Calculated properties

Ba4Hf3TiO12 (space group Amm2), neutral O vacancy (site 1 of 5), 40-atom cell | r²SCAN (remark: doubtful) | net spin magnetic moment per cell: 0.268 Bohr magnetons | largest on-site spin moment: 0.030 Bohr magnetons
tetragonal Pd$_{2}$CuAl (space group I4/mmm, tetragonal), (1 0 0)-oriented surface, 12.0 Å thick layer | r²SCAN | workfunction: 4.61 eV
ScGaO3 (space group C2/c), (001) surface, 5.3 Å film | TM | calculated lowest direct band-gap energy E$_{dir}$: 3.034 eV
monoclinic Ag$_{5}$Cu$_{6}$Al (space group Cm, monoclinic), neutral V$_\text{Cu}$ (site 5 of 6), 36-atom cell, μ$_{i}$ = μ$_{i}$(pure element) | r²SCAN | formation energy: 0.76 eV
TaIr (space group Pmma), Ge substituting for Ir (site 1 of 2), 1 in 12 | HSE06 | energy of substitution: 1.30 eV
tetragonal Nb$_{5}$Se$_{4}$ (space group I4/m, tetragonal), Cl$_\text{Se}$, 1 out of 12 | r²SCAN | energy of substitution: 1.11 eV
rhombohedral InFe$_{3}$Ir$_{4}$O$_{14}$ (space group R$\bar{3}$m, rhombohedral) | PET-OMat-S (machine-learned potential) (remark: not the ground state; doubtful: the cell and its end members may not have kept one structure) | ΔH$_{mix}$ relative to In$_{2}$Ir$_{2}$O$_{7}$ (Fd$\bar{3}$m) and Fe$_{2}$Ir$_{2}$O$_{7}$ (Fd$\bar{3}$m): 3.463 meV per atom
MgBe2Zn2S5 (space group R3m), (11-20) surface, 3.7 Å film | r²SCAN | ionization potential (IP): 6.71 eV
delafossite LaCuO$_{2}$, Gd$_\text{La}$, 1 out of 13 | r²SCAN (remark: doubtful: it includes the strain energy of another functional's geometry) | energy of substitution: 0.15 eV
chalcopyrite CuGaS$_{2}$, Be$_\text{Cu}$, 1 out of 8 | HSE06 | calculated max. energy gap near E$_{F}$: 2.038 eV | calculated gap between the highest occupied and lowest unoccupied levels: 0.000 eV; vs measured: undoped CuGaS2 (chalcopyrite, I-42d): band gap 2.38 eV (298 K)
YScAu2Ge2 (space group P3m1), Ni substituting for Au (7-fold site), 1 in 8 | PBEsol | density of states within about 0.4 eV of the Fermi energy: 0.201 states/eV per atom
Au3Ag (space group P-6m2), (11-20) surface, 8.6 Å film | r²SCAN | average nearest-neighbor distance: 2.769 Å | vertical distance between the film's topmost and bottommost nuclei: 7.167 Å | shortest interatomic distance: 2.720 Å
tetragonal Ir$_{3}$Ni (space group I4/mmm, tetragonal), (1 0 0)-oriented surface, 3.7 Å thick layer | r²SCAN | specific surface energy: 2.94 J/m2
cubic MgTi$_{3}$C (space group Pm$\bar{3}$m, cubic), neutral V$_\text{C}$, supercell of 40 atoms | LDA | density of states within about 0.4 eV of the Fermi energy: 0.787 states/eV per atom
monoclinic Na$_{4}$FeO$_{3}$ (space group Cc, monoclinic), neutral V$_\text{O}$ (site 1 of 3), 32-atom cell, μ$_{i}$ = μ$_{i}$(pure element) | r²SCAN | formation energy: 4.94 eV
tetragonal Mg$_{2}$PbSiP$_{4}$ (space group I$\bar{4}$, tetragonal) | PBEsol+D3(BJ) | ΔH$_{mix}$ relative to MgSiP$_{2}$ (I$\bar{4}$2d) and MgPbP$_{2}$ (I$\bar{4}$2d): 2.551 meV per atom
cubic VF$_{3}$ (space group Pm$\bar{3}$m, cubic), neutral Cu$_\text{i}$, supercell of 32 atoms | PBEsol+DMFT | max. long-lived d moment (PM state): 2.931 Bohr magnetons | largest instantaneous d-shell moment m$_{inst}$: 2.999 Bohr magnetons
tetragonal Zr$_{4}$Co$_{3}$NiGe$_{4}$ (space group I$\bar{4}$2m, tetragonal) | r²SCAN (remark: doubtful: it includes the strain energy of another functional's geometry) | ΔH$_{mix}$ relative to ZrCoGe (P4/nmm) and ZrNiGe (P4/nmm): -9.051 meV per atom
CaTiGe2O7 (space group C2), P substituting for O (site 2 of 4), 1 in 21 | TM (remark: doubtful: it includes the strain energy of another functional's geometry) | energy of substitution: 5.86 eV
trigonal Mg$_{2}$SeI$_{2}$ (space group P$\bar{3}$m1, trigonal), nanosheet, N = 3 layers | LDA | calculated lowest direct band-gap energy E$_{dir}$: 2.779 eV
RuRhCo (space group P3m1), neutral Ru-on-Co antisite, 27-atom cell, from the pure elements | PBEsol | formation energy: -0.07 eV
orthorhombic KAuSe (space group Cmcm, orthorhombic), (0 1 0)-oriented surface, 12.2 Å thick layer | r²SCAN | specific surface energy: 0.24 J/m2
Sn3Si5 (space group I-42m), Bi substituting for Sn (site 2 of 2), 1 in 15 | HSE06 | calculated max. energy gap near E$_{F}$: 0.800 eV | calculated gap between the highest occupied and lowest unoccupied levels: 0.000 eV
orthorhombic In$_{3}$Al$_{2}$N$_{2}$P$_{3}$ (space group Imm2, orthorhombic) | WC (remark: doubtful: it includes the strain energy of another functional's geometry) | ΔE$_{f}$: -0.30 eV atom⁻¹
monoclinic Ba$_{2}$CN$_{2}$Br$_{2}$ (space group C2/m, monoclinic), (0 1 0)-oriented surface, 9.2 Å thick layer | HSEsol | CBM depth below vacuum: 1.42 eV
Y2Pd2Al (space group P4/mbm) | r2SCAN+SOC | calculated E$_{g}$: 0.00 eV
cubic V$_{6}$IrAu (space group Pm$\bar{3}$, cubic) | PBEsol | ΔE$_{f}$: -0.30 eV atom⁻¹
monoclinic Hf$_{6}$MoAl (space group C2/m, monoclinic) | PBEsol | density of states within about 0.4 eV of the Fermi energy: 0.891 states/eV per atom
monoclinic Ca$_{2}$AgCu$_{2}$ (space group C2/c, monoclinic), (0 1 0)-oriented surface, 8.4 Å thick layer | PET-MAD-S 1.6 (machine-learned potential) | specific surface energy: 0.86 J/m2
DyNbO4 (space group C2/c) | MACE-MPA-0 (machine-learned potential) | V/N: 12.8 Å³ per atom
trigonal B$_{6}$P$_{2}$AsSb$_{3}$ (space group P3m1, trigonal), neutral V$_\text{Sb}$ (site 2 of 3), 48-atom cell, μ$_{i}$ = μ$_{i}$(pure element) | LDA (remark: doubtful: it includes the strain energy of another functional's geometry) | formation energy: 4.72 eV
tetragonal Ca$_{3}$Pd$_{2}$ (space group P4/mbm, tetragonal), neutral V$_\text{Ca}$ (4-fold site), supercell of 30 atoms | MS0 | density of states within about 0.4 eV of the Fermi energy: 0.442 states/eV per atom